At the ωB97X-D3(BJ) level, gaseous PbOF⁻ (singlet, anion of: fluorooxolead) shows a d(Pb–O) of 1.945 angstrom, a d(Pb–F) of 2.174 angstrom and a F–Pb–O angle of 103 degrees. At the PBE0-D3(BJ) level, gaseous Pb(OMe)4 shows a d(Pb-O), centre to ligand of 2.058 angstrom, an IAO partial charge of the central Pb atom of 1.66 e and an atoms-in-molecules (AIM) charge of the central Pb atom of 2.05 e.